HSE06-D3(BJ)//r²SCAN+rVV10 run on α-PdCl2 (110), reaction Pd* + 2 Cl* + 2 C2H6(g) → Pd vacancy + Pd(C2H5)2(g) + 2 HCl(g) at a top Pd atom (originally bonded to 4 Cl), surface area of 1.55 nm² per cell (remark: r2SCAN+rVV10 missed its lab check on which materials etch) finished: ΔE_overall per atom removed = 6.88 eV
B3LYP-D4/C-PCM run on the first intermediate in the aqueous cleavage of the Si-O bond of SiF3-OAl(OH)3⁻ (a cluster model of a silicate of Al) by acid hydrolysis with H3O⁺, 3 further explicit waters, etchant at 1 mol/L, associative path; at this point: adduct finished: r(Si–O_leaving) = 1.616 Å
r2SCAN run on amorphous gallium-zinc oxide (1:1 Ga:Zn), O atom (bonded to 2 Ga and 1 Zn at 1.81 to 1.93 Å), quenched structure 7, no defects (remark: such values missed their lab check; a learned potential made the glass) finished: C_Q (e²qQ/h) of ¹⁷O = 5.11 MHz, quadrupole asymmetry parameter η = 0.09
G₀W₀@r²SCAN + r²SCAN relaxation energies run on CuAu-ordered GaAlAs2 [P-4m2], K on Ga's site, an ordered alloy (remark: not converged with the cell's size; not checked against measurements) finished: transition level ε(1−/2−) measured from the VBM = 1.13 eV
a mean-field microkinetic model on RPBE//rev-vdW-DF2 (worse than guessing on published processes) run on Ru(acac)2(CO)2/O2 thermal ALD process for Ru on Ru(10-15), doses: 10 Pa for 2 s then 100 Pa for 10 s, with 5 s purges, acac: acetylacetonate (remark: this model missed its lab check; every site acts as a step edge in the model; the model has no sink for the precursor's carbon, so any that stays limits growth; saturation is unsure, as dense layers rebuild the surface) finished: ALD window lower temperature limit, 50–400 °C scan = 175 °C
r²SCAN+rVV10 run on shorted metal-ferroelectric-metal structure of Pca2_1 Hf0.5Zr0.5O2(001) with Mo(110) as top and bottom electrodes, 8 cation planes thick, ordered alloy, bcc Mo strained to fit the film, abrupt single-domain model, polarization counted from cubic fluorite, with Mg in place of all the outermost cations and 1 O removed for each outermost cation at its top interface, polarized toward the top interface, at the interface that the polarization points away from (remark: not checked against measurements; the film became distorted at an interface) finished: areal density of Zr(film)–Mo(electrode) contacts = 13.9 per nm², smallest interatomic separation between film-side Zr and electrode-side Mo = 2.95 Å, mean contact distance d(Zr_film–Mo_electrode) = 3.43 Å
r2SCAN run on amorphous InGaZnO_x (In/Ga/Zn molar ratio 3/1/1), In atom (bonded to 6 O; 3.66 Å from the defect) at an O vacancy with one H 2.9 Å away (charge -1; as H on metal; the missing O was bonded to 2 In, 1 Ga and 1 Zn; the metals nearest to the vacant site are Ga at 1.4 Å, In at 2.0 Å, In at 2.2 Å, Zn at 2.4 Å and Ga at 3.2 Å) (remark: not checked against measurements; a learned potential made the glass; the structure isn't a minimum in HSE06; it may ionize in a larger cell; metals trap two of the electrons, and in HSE06 such forms are almost never as stable as charge +1; without the cell's charged background, about 0.2 eV higher per unit of positive charge; with the core hole its sign may differ) finished: initial-state ΔBE(In 1s) vs. the In mean in the defect-free film = -0.22 eV, ΔEB(In 1s, initial state) with respect to the same site in the defect-free cell = 0.01 eV
HSE06 run on diamond (C), B–O complex (B_C–O_C), charge -2, spin 1/2, about C1 symmetry, nucleus: C with 4 C at 1.53 to 1.55 Å, 2.33 Å from the atom with the most spin, the higher in isotropic coupling's size of 2 such finished: isotropic ¹³C hyperfine coupling constant = 47.2 MHz, dipolar ¹³C hyperfine coupling constant T (A∥ = a_iso + 2T) = 3.80 MHz, N↑ − N↓ in the atom's Voronoi cell = 0.036 electrons, integrated s spin density inside the atomic PAW sphere = 0.007 electrons, p-orbital spin population in the atom's PAW sphere = 0.018 electrons
optB88-vdW on rev-vdW-DF2 geometries run on pristine Ag(111), ordered monolayer of the phosphonic acid C11H25O4P (R-PO(OH)2 → RPO3H* + ½ H2, R = 11-hydroxyundecyl) (remark: not checked against measurements; a small difference, which magnifies errors) finished: grafting energy per additional molecule between grafting densities of 3.47 and 3.97 nm⁻² (negative = favourable) = -3.0 eV, grafting energy per additional molecule between grafting densities of 3.97 and 4.63 nm⁻² (negative = favourable) = -2.4 eV
rev-vdW-DF2//r²SCAN+rVV10 run on otherwise H-covered GaN(0001), reaction H2O(g) + Cl* → OH* + HCl(g) (exchange with a surface group; the molecule's H atom bonds to the surface group's Cl atom, and the rest of the molecule stays on the surface) at a surface Ga atom, H on three top atoms in four, a neighbouring Ga bears H, 1.05 nm² cell (remark: not checked against measurements; no saddle was found) finished: barrier height referenced to the adsorbed state = 2.23 eV
r²SCAN ΔSCF on r²SCAN+rVV10 geometries run on pristine (-111) facet of m-ZrO2, surface Zr atom (bonded to 6 O, and to Cl of the adsorbate; 0.8 Å below the adsorbate-free surface's top heavy atom; one of 3 alike) beside the adsorbed product of the step SiCl3* → SiCl2* + Cl* (earlier: Si2Cl6 dissociates at its bond to SiCl3; SiCl3 = trichlorosilyl), at a coverage of 0.75/nm² (remark: its lab check passed, but had no case like this; the product may have lower forms; less sure for a transition metal in a compound) finished: Zr 3d5/2 binding energy shift relative to the substrate peak = -0.12 eV, initial-state component of the Zr 3d5/2 binding energy shift with respect to the substrate line = -0.17 eV, relaxation contribution to the Zr 3d5/2 chemical shift with respect to the substrate peak = 0.05 eV
one-shot HSE06 on r²SCAN+rVV10 orbitals and geometries run on free-standing fluorite (Fm-3m) CeO2(111) slab with 5 cation layers, with 3 adsorbed HCl per face in a 51 Å² surface unit cell (remark: not checked against measurements) finished: surface energy per unit area (mean of both faces, relative to the crystal and free HCl at 0 K) = -0.15 J/m^2, relative energy with respect to bulk fluorite (Fm-3m) and gas-phase HCl at 0 K = -46.9 meV per cation, binding energy per adsorbed HCl relative to the pristine film (negative for favorable binding) = -1.009 eV
RPBE on r²SCAN geometries run on TiSi [Pnma], vacancy-mediated Sc diffusion, replacing titanium, paired with a titanium vacancy, with b < c < a (remark: not checked against measurements) finished: vacancy–solute binding energy, positive for attraction = 0.01 eV
RPBE ΔSCF on r²SCAN+rVV10 geometries run on Pt(111) surface with a 1/4 ML (2×2) oxygen overlayer in fcc hollow sites, C atom (in C9H15Pt; bonded to 2 H and C, and to Pt of the surface) of the adsorbed product of the step Pt(MeCp)Me3 → C9H15Pt* + H* (Pt(MeCp)Me3 dissociates at a C-H bond of the ring's methyl), at a coverage of 0.94/nm² (remark: its lab check passed, but had no case like this; the program warned about the relaxation's electronic state; the product may have lower forms) finished: C 1s binding energy (referenced to the Fermi level, calibrated to one measured line) = 283.62 eV
r²SCAN on r²SCAN+rVV10 geometries run on bare Cu(111), surface Cu atom (bonded to 9 Cu, and to O of the adsorbate; 0.1 Å above the adsorbate-free surface's top heavy atom; one of 3 alike) beside intact adsorbed Ti(OiPr)4, coverage 0.67 per nm² finished: initial-state Bader charge of Cu (no core hole) = 0.11 e, Bader charge of Cu with the core hole (hole charge included) = 0.60 e
LAK on r²SCAN geometries run on amorphous indium-zinc oxide (1:5 In:Zn), O atom (bonded to 1 In and 3 Zn; to 2 In and 2 Zn without the defect; 2.61 Å from the defect) at interstitial H (charge -1; as H on metal; nearest metals In at 1.8 Å, Zn at 2.7 Å, In at 2.8 Å, Zn at 2.9 Å and Zn at 2.9 Å) (remark: such values missed their lab check; a learned potential made the glass; usually not the lowest form at this charge; includes a lasting rearrangement of the glass) finished: C_Q (e²qQ/h) of ¹⁷O = -3.31 MHz